DFT results

Ru self-diffusion along the coincidence interface of Ru(0001) with Ta-terminated WC-type TaN(0001), 16:13 heterointerface supercell, azimuthal angle 13.9°, misfit strain of 2.2% and 2.2% accommodated in TaN | r2SCAN (remark: this method missed its lab check; an idealized interface) | migration activation energy of Ru monovacancies along [21̄1̄0] 2.33 eV | migration activation energy of Ru monovacancies along [011̄0] 2.33 eV | migration energy of the Ru self-interstitial atom (SIA) in the [21̄1̄0] direction 1.38 eV | migration energy of the Ru self-interstitial atom (SIA) in the [011̄0] direction 1.38 eV
Ru self-diffusion along the Σ7 (0001) twist grain boundary in hcp Ru | RPBE (remark: the same calculation in r2SCAN missed its lab check) | migration activation energy of Ru monovacancies along [31̄2̄0] 1.48 eV | migration activation energy of Ru monovacancies along [1̄54̄0] 1.48 eV | migration energy of the Ru self-interstitial atom (SIA) in the [31̄2̄0] direction 0.38 eV | migration energy of the Ru self-interstitial atom (SIA) in the [1̄54̄0] direction 0.38 eV